{"formula": "Y2CrO6", "sg": "C2/c", "case": "at 300 K", "xc": "r2SCAN meta-GGA", "lattice thermal conductivity within one 100 nm grain (a) [W/(m K)]": 1.3, "lattice thermal conductivity within one 100 nm grain (b) [W/(m K)]": 1.9, "lattice thermal conductivity within one 100 nm grain (c) [W/(m K)]": 1.8}
{"formula": "stannite-type Cu₂CoSiS₄", "case": "T = 600 K", "xc": "r2SCAN meta-GGA", "lattice thermal conductivity within one 100 nm grain (a) [W/(m K)]": 2.6, "lattice thermal conductivity within one 100 nm grain (b) [W/(m K)]": 2.6, "lattice thermal conductivity within one 100 nm grain (c) [W/(m K)]": 2.0}
{"formula": "tetragonal CuInGeSe₄", "sg": "I-4", "case": "T = 600 K", "xc": "r2SCAN+rVV10", "lattice thermal conductivity within one 100 nm grain (a) [W/(m K)]": 1.2, "lattice thermal conductivity within one 100 nm grain (b) [W/(m K)]": 1.2, "lattice thermal conductivity within one 100 nm grain (c) [W/(m K)]": 1.9}
{"formula": "tetragonal AgInGeSe₄", "sg": "I-4", "case": "T = 600 K", "xc": "r2SCAN+rVV10", "lattice thermal conductivity within one 100 nm grain (a) [W/(m K)]": 0.55, "lattice thermal conductivity within one 100 nm grain (b) [W/(m K)]": 0.55, "lattice thermal conductivity within one 100 nm grain (c) [W/(m K)]": 0.68}
{"formula": "orthorhombic Ca₃In₂P₄", "sg": "Pnnm", "case": "T = 300 K", "xc": "r2SCAN meta-GGA", "lattice thermal conductivity within one 100 nm grain (a) [W/(m K)]": 0.99, "lattice thermal conductivity within one 100 nm grain (b) [W/(m K)]": 0.98, "lattice thermal conductivity within one 100 nm grain (c) [W/(m K)]": 2.0}
{"formula": "GeRuTe", "sg": "P21/c", "case": "at 600 K", "xc": "r2SCAN meta-GGA", "lattice thermal conductivity within one 100 nm grain (a) [W/(m K)]": 4.0, "lattice thermal conductivity within one 100 nm grain (b) [W/(m K)]": 5.6, "lattice thermal conductivity within one 100 nm grain (c) [W/(m K)]": 4.6}
{"formula": "orthorhombic MgZnNI", "sg": "Pnma", "case": "T = 300 K", "xc": "r2SCAN meta-GGA", "lattice thermal conductivity within one 100 nm grain (a) [W/(m K)]": 2.3, "lattice thermal conductivity within one 100 nm grain (b) [W/(m K)]": 2.4, "lattice thermal conductivity within one 100 nm grain (c) [W/(m K)]": 1.6}
{"formula": "monoclinic Cd₂P₃I", "sg": "C2/c", "case": "T = 600 K", "xc": "r2SCAN meta-GGA", "lattice thermal conductivity within one 100 nm grain (a) [W/(m K)]": 0.79, "lattice thermal conductivity within one 100 nm grain (b) [W/(m K)]": 0.77, "lattice thermal conductivity within one 100 nm grain (c) [W/(m K)]": 0.96}